Calculated properties

1. Ba2Ta6O15(SeO3)2 (C2/m): DFT-r2SCAN incompressibility 140 GPa
2. Sr4N2HBr (R-3m, #166): DFT-r2SCAN electron effective mass in the ab plane 0.75 mₑ, electron effective mass me* along the c direction 1.2 mₑ
3. hexagonal YbCu5 (P6/mmm): DFT-r2SCAN unscreened Drude ħω_p 5.60 eV, minimum Drude plasma frequency over polarization directions 4.71 eV, lowest bulk plasmon energy 7.76 eV, Q_LSP (−ε′/ε″) at 633 nm 1.1, solar absorptance of an opaque sample 26 %, visible transmittance T_vis at a film thickness of 10 nm 38 %
4. YZr2Pt9 (P4/mmm, #123): DFT-r2SCAN reflectivity at 450 nm 63 %, reflectivity at 550 nm 57 %, reflectivity at 633 nm 59 %, reflectivity at 650 nm 59 %
5. La14MgAl (P4/mmm): DFT-r2SCAN number of electrons in occupied 5d states per La atom 2.4, DOS-weighted average of E − EF over occupied La 5d states -0.90 eV, number of electrons in occupied 4f states per La atom 0.1, DOS-weighted average of E − EF over occupied La 4f states -0.58 eV, number of electrons in occupied 3p states per Al atom 2.1, DOS-weighted average of E − EF over occupied Al 3p states -1.22 eV
6. Cu2U3S7 (P63, #173): DFT-r2SCAN mean Cu Bader volume 12.1 Å³, mean U Bader volume 19.1 Å³, mean S Bader volume 22.3 Å³
7. Pd5AuGa6 (Cmmm): DFT-r2SCAN number of electrons in occupied 4d states per Pd atom 9.3, DOS-weighted average of E − EF over occupied Pd 4d states -3.64 eV, number of electrons in occupied 5d states per Au atom 9.5, DOS-weighted average of E − EF over occupied Au 5d states -5.57 eV, number of electrons in occupied 4s states per Ga atom 1.1, DOS-weighted average of E − EF over occupied Ga 4s states -7.27 eV
8. Cu2Au8Al (C2/m, #12): DFT-r2SCAN optical absorption per unit volume of a small spherical particle in water between 400 and 700 nm 28 μm²/μm³, optical absorption per unit volume of a small spherical particle in water between 700 and 1350 nm 1.7 μm²/μm³
9. Li15Si4 (I-43d, #220): DFT-r2SCAN mean Bader effective charge QB of Li 0.84 e, mean Bader effective charge QB of Si -3.16 e
10. KIn2AlCl6 (P-3m1, #164): r2SCAN+rVV10 n-type DOS effective mass 3.1 mₑ, effective density of states at the conduction band edge at 300 K 1.3e+20 cm^-3, splitting between the lowest and second-lowest conduction bands 0.39 eV, hole effective mass mp* 1.6 mₑ, density-of-states mass md* for holes 8.8 mₑ, effective density of states for holes at T = 300 K 6.5e+20 cm^-3
11. Sc4GaC2Sb (P-6m2, #187): DFT-r2SCAN reflectivity at 450 nm 42 %, reflectivity at 550 nm 50 %, reflectivity at 633 nm 55 %, reflectivity at 650 nm 56 %
12. CoU2O6 (P321): r2SCAN+U shifted to the HSE06 gap long-wavelength index of refraction 2.18, optical permittivity ε_opt 4.74, index of refraction at 589 nm 2.25, double refraction at long wavelengths 0.002, refractive-index anisotropy at 589 nm 0.000, νd 23
13. ScPO4 (P6422): DFT-r2SCAN K 95.1 GPa
14. Na3Pu3VS8 (R-3m, #166): DFT-r2SCAN EFG Vzz (Na) -0.28 ×10²¹ V/m², sodium electric field gradient (EFG) asymmetry parameter 0.70, magnitude of the Na quadrupole coupling constant 0.692 MHz, maximum sodium nuclear quadrupole resonance (NQR) frequency 0.373 MHz, EFG Vzz (V) 5.90 ×10²¹ V/m², vanadium electric field gradient (EFG) asymmetry parameter 0.00
15. Sr2ZnO2Br2 (I4/mmm, #139): r2SCAN+rVV10 magnitude of the Zn quadrupole coupling constant 42.8 MHz, maximum zinc nuclear quadrupole resonance (NQR) frequency 12.8 MHz, EFG Vzz (O) 5.95 ×10²¹ V/m², oxygen electric field gradient (EFG) asymmetry parameter 0.47, magnitude of the O quadrupole coupling constant 3.68 MHz, maximum oxygen nuclear quadrupole resonance (NQR) frequency 1.06 MHz
16. CuNiSe2 (P-1, #2): DFT-r2SCAN mean Bader effective charge QB of Cu 0.42 e, mean Bader effective charge QB of Ni 0.51 e, mean Bader effective charge QB of Se -0.46 e